Computed values

| formula | system | theory | remark | result |
|---|---|---|---|---|
| amorphous Al2O3 between Mo(110) electrodes with 6.2 more O per nm² | Mo atom (bonded to 1 O at 2.06 Å and 9 Mo at 2.59 to 3.24 Å; 4.3 Å from the defect's centre; in the electrode's outer plane) at N on O's site (1.0 Å outside the electrode's outer plane) in a stack | PBEsol ΔSCF on r²SCAN geometries | atoms' shifts narrowly missed their lab check; one small model of the interface; the stack has a lower, rebuilt form; includes a wider rearrangement of the stack; atoms move off their sites | core-level Mo 3d binding-energy shift (relative to the same atom without the defect) -0.31 eV; initial-state part of the Mo 3d shift (relative to the same atom without the defect) -0.37 eV; final-state (screening) part of the Mo 3d shift (relative to the same atom without the defect) 0.06 eV |
| 4H-SiC | substitutional palladium on the carbon site (Pd_{C}), 4H, hexagonal carbon site, neutral charge state | r²SCAN | - | distance from Pd to Si (the 3 nearest Si) 2.25 Å; stretching force constant between Pd and Si (the 3 nearest Si) 11.2 eV/Å²; distance from Pd to Si (the 4th nearest Si) 2.28 Å; stretching force constant between Pd and Si (the 4th nearest Si) 10.8 eV/Å² |
| single Pt-for-Mo substitution 1.7 Å deep in the Si-terminated (10-11) slab of hexagonal MoSi2 | - | RPBE on rescaled rev-vdW-DF2 geometries | the same calculation in rev-vdW-DF2 missed its lab check on pure metals | substitution energy (Pt taken from solid Pt, Mo returned to solid Mo) 0.38 eV; segregation energy (from the like site 4.6 Å deep, negative if this site is favored) -0.83 eV |
| bare Ir(111) | band of the symmetric Mo-O stretch of O bonded to Ir and Mo (one mode per cell) at the reacting site before the step MoO2Cl* → MoO2* + Cl* (earlier: MoO2Cl2 dissociates at its bond to Cl), 1.0 nm² cell | rev-vdW-DF2 | - | mean length of the stretching bonds 1.779 Å |